(100) cleavage with Y replacing Mo atoms at the fracture plane in Mo (space group #229) (yttrium sheet concentration 2.52/nm², equivalent to 1 in every 4 primitive planar cells, neutral supercell, split at an interlayer distance of 1.58 Å) was studied in RPBE on rescaled r2SCAN geometries (remark: the same calculation in r2SCAN missed its lab check; may be of another magnetic state), where its segregation energy per Y atom from the bulk to the relaxed fracture surface (negative for an embrittler) equals -3.22 eV and its relative change in relaxed W_sep vs. the pure crystal equals -21.5 %.